LaHBr2 (R3m)
functional: HSE06+D3
remark: without LO-TO splitting
highest Γ-point phonon frequency: 1023 cm-1

Zn6S3Se2Te (P3m1), +1.5% biaxial strain in the (0001) plane, other dimensions held
functional: SevenNet-l3i5+D3(BJ) (machine-learned potential)
remark: without LO-TO splitting
highest Γ-point phonon frequency: 305 cm-1